Computed values

* Ca1 Ge2 Pd2 (I4/mmm), wavelength: 633, thickness: 10: DFT (PBEsol) smallest principal plasma frequency ħω_p 5.22 eV, principal plasma energy ratio ħω_p,mid/ħω_p,max 0.91, reflectivity R(λ = 633 nm) 62 %, quasi-static Q_LSPR (−ε_1/ε_2) at 633 nm 0.71, lightness in CIE L*a*b* colour space 76, a* 8